Calculated properties

Compound	Symmetry	Case	Method	Result	observed
3R-MoSe2	R3m	-	r2SCAN+rVV10	density 6.79 g/cm³; energy above competing phases -238 meV/atom; cohesive energy 4.53 eV/atom	MoSe2 (2H, P63/mmc): density = 6.98 g/cm³; MoSe2 (P63/mmc): cohesive energy = 4.55 eV per atom (heats of formation)
CuRhTe4	P2/m	-	r2SCAN+rVV10	volume 24.9 Å³ per atom	-
barite-type O4PbS	-	-	r2SCAN+rVV10	density 6.45 g/cm³; energy above competing phases -124 meV/atom; cohesive energy 4.54 eV/atom	density = 6.38 g/cm³ (anglesite), cohesive energy = 2390.4 kJ/mol, or 4.1291 eV per atom (298.15 K, atomisation enthalpy at 298 K)
clinopyroxene MgGeO3	C2/c	(110) surface	r2SCAN meta-GGA	semilocal electron affinity 3.89 eV; semilocal ionisation energy 7.34 eV	-
CaCdP4Si2	I-4	-	r2SCAN+rVV10	volume 21.5 Å³ per atom	-
wolframite InTaO4	P2/c	-	r2SCAN, with faces that a learned potential relaxed and DFT didn't	formation energy of a 5 nm particle, from slabs that a learned potential relaxed and DFT didn't -2.498 eV per atom	-
wurtz-stannite AgCd2GaS4 (100)	-	-	r2SCAN+rVV10	surface energy 0.56 J/m²	-
Zr6Cu7Zn16	Fm-3m	-	r2SCAN meta-GGA	volume 14.9 Å³ per atom	-
NiPd3	I4/mmm	-	r2SCAN meta-GGA	elongation of the equilibrium shape 1; flatness of the equilibrium shape 1; mean surface energy of the equilibrium shape 1.58 J/m²; formation energy of a 5 nm particle 0.199 eV per atom; sphericity of the equilibrium shape 0.93	-
AsBiTl2	I-42d	-	r2SCAN+rVV10	density 8.24 g/cm³; energy above competing phases 198 meV/atom; cohesive energy 2.42 eV/atom; states at Fermi level 0.12 per eV per atom	-
Br6Li2Mo	R-3	-	r2SCAN+rVV10	bulk modulus 19 GPa	-
Ge3SeTe2	P3m1	-	derived from HSE06, and from the study of doping limits (r2SCAN+rVV10, against HSE06's band edges)	span between the two doping limits 0.55 eV	-